Calculated properties

FeGa2S4 (space group I-4); DFT (r2SCAN); average spin moment per Fe atom including induced moments 4 μ_B
Ba2RhPtZn6 (space group Fm-3m); DFT (r2SCAN); highest nuclear quadrupole resonance frequency of zinc 12.4 MHz